Calculated properties

1. SiGe (F-43m) with Cd on 3.12% of the Si sites (7.3×10²⁰ cm⁻³), ordered alloy, periodic array of neutral dopants, at the undoped r2SCAN lattice, site symmetry -43m: r²SCAN (remark: not checked against measurements) average bond length around Cd 2.543 Å, Cd displacement from the substitutional site 0.00 Å, average nearest-neighbor distance of the replaced atom in the undoped crystal 2.402 Å